Simulation summary

| compound | symmetry | theory | remark | result | expt. |
|---|---|---|---|---|---|
| KLi2AlF6 | #186 | r2SCAN | - | density 2.59 g/cm³; energy above competing phases 48 meV/atom; cohesive energy 4.72 eV/atom | - |
| Ti2Sb | #139 | PBE | - | bulk modulus 111 GPa | - |
| CaAuIn2 | #63 | r2SCAN | - | density 8.20 g/cm³; energy above competing phases -21 meV/atom; cohesive energy 3.21 eV/atom; states at Fermi level 0.27 per eV per atom | - |
| cesium calcium chloride (CsCaCl3) | #140 | r2SCAN+rVV10 | - | density 3.00 g/cm³; energy above competing phases -19 meV/atom; cohesive energy 4.08 eV/atom | CsCaCl3 (Pm-3m): density 2.9 g/cm³ |
| SrFe2Al9 | #191 | r2SCAN | - | volume 18 Å³/atom | - |
| Mn7Cl8 | R3m | r2SCAN+rVV10 | the magnetic order is undecided | net moment 0.2 μB/atom | - |
| magnesium tellurite (MgTeO3) | #148 | PBE | - | net moment 0.0 μB/atom | - |
| ScMnCo4 | #216 | PBE | - | largest atomic moment 3.59 μB; magnetisation 1.38 T; size of the spin polarisation at Fermi level 78 %; lead of parallel spins over the best other order 82 meV per magnetic atom | - |
| Gd2CCl2 | P-3m1 | PBE | - | density 5.24 g/cm³; energy above competing phases 8 meV/atom; cohesive energy 5.12 eV/atom | - |
| TiMnCo3SnSb | #160 | r2SCAN | - | largest atomic moment 3.66 μB; magnetisation 0.57 T; size of the spin polarisation at Fermi level 60 %; lead of parallel spins over the best other order 18 meV per magnetic atom | - |
| BiCdO2Cl | #11 | r2SCAN+U | - | energy of formation -1.4 eV/atom | - |
| (H3O)K3(HSO4)4 | #1 | r2SCAN+rVV10 | - | energy above competing phases 13 meV/atom | - |